RPBE ΔSCF on r2SCAN+rVV10 geometries run on Co(0001) (clean surface), As atom (bonded to 3 H, and to Co of the surface) of intact adsorbed AsH3, at a coverage of 1.19/nm² (remark: its lab check passed, but had no case like this; its calibration, in a metal, may not carry over; at best metastable, as a reacted form is lower) finished: E_B(As 3d5/2) (E_F = 0, calibrated to one experimental line) = 42.44 eV